Calculated properties

Q: What does DFT (PBEsol) give for HfTiN2 in P-6m2?
A: The cell volume per atom is 10 Å^3/atom.

Task: estimate the SevenNet-l3i5 (machine-learned potential) result for a neutral O vacancy in LiTi2O4 in I41/amd (28-atom cell, from the pure elements).
Answer: defect formation energy 5.7 eV

Q: What does r2SCAN meta-GGA give for the neutral Zr self-interstitial (Zr_i) in HfZr3Au6In6 in Fmm2 (32-atom cell, from the pure elements) (remark: doubtful: it includes the strain energy of another functional's geometry)?
A: The defect formation energy is 0.4 eV.

Task: estimate the DFT (PBEsol) result for the (110) surface plane of L10 NiFe (7.0 Å film).
Answer: net magnetic moment μ 1.7 μB/atom

Experiment gives bulk TiN (rock-salt (B1), Fm-3m) a band gap of 0 eV (a metal, no gap).
Task: estimate the BLYP result for the (110) surface plane of rock-salt TiN (6.0 Å film).
Answer: computed band gap 0.0 eV

Q: What does DFT (PBEsol) give for the (11-20) surface plane of Ge2STe in R3m (6.0 Å film)?
A: The average nearest-neighbor distance ⟨dNN⟩ is 2.483 Å, the slab thickness between the outermost nuclei is 4.164 Å and the minimum distance between any two atoms is 2.216 Å.

Task: estimate the DFT (PBE) result for the (10-10) surface of RhCo in R-3m (4.6 Å film).
Answer: average nearest-neighbor distance ⟨dNN⟩ 2.462 Å, slab thickness between the outermost nuclei 3.432 Å and minimum distance between any two atoms 2.413 Å

Task: estimate the GFN1-xTB (tight binding) result for substitutional As on the Se site (As_Se) (site 2 of 2) in MoSeS in P-3m1 (1 in 12) (remark: doubtful: it relaxed to a cell whose proportions differ from the given one's by over 8%).
Answer: computed E_gap (HOMO-LUMO) 0.000 eV

Task: estimate the r2SCAN meta-GGA result for a neutral vacant In site (Va_In) (site 2 of 2) in In2AlN3 in P3m1 (24-atom cell, from the pure elements).
Answer: defect formation energy 5.7 eV

Task: estimate the r2SCAN meta-GGA result for the (11-20) surface plane of AuAlTe2 in P3m1 (4.4 Å film).
Answer: CBM depth below vacuum 3.5 eV

Q: What does PBE+D3(BJ) give for a neutral vacant Se site (Va_Se) (site 2 of 4) in ZrSnSe4 in P-3m1 (36-atom cell) (remark: doubtful: the moment doesn't fit the electron count, so bands are partly filled on this k-mesh)?
A: The net spin magnetisation per cell is 0.996 Bohr magnetons and the largest atomic spin magnetic moment is 0.191 Bohr magnetons.

Task: estimate the DFT (PBEsol) result for the (10-10) surface plane of CoAl in R-3m (6.2 Å film).
Answer: WF 4.4 eV